- monoclinic (P21/c) HfO2 with Sr on 3.12% of the cation sites and compensating vacancies on 1.56% of the O sites, clamped to the polar phase's (111) plane at +3% biaxial strain, in its own lowest orientation, one quasi-random Hf31SrO63 cell: LDA (remark: not checked against measurements) pseudocubic lattice parameter, shortest axis 4.922 Å, intermediate axis length of the pseudocubic unit cell 5.090 Å, largest of the three pseudocubic cell lengths 5.290 Å